La_Hf at the 180° domain wall on (010) in polar orthorhombic Hf$_{0.5}$Zr$_{0.5}$O$_{2}$ (space group Pca2_1), polar layers in register with the tetragonal pattern kept, cation planes alternating along c, -1% biaxial strain normal to the polar axis, -1 charge state, defect at non-polar parent-cell coordinates (0, 0, 0), one defect per 53 Å² wall area
functional: LDA on r2SCAN+rVV10 geometries
remark: not checked against measurements; uncorrected for its images' field, which can attract the wall
size of its energy difference between the two domains: 0.000 eV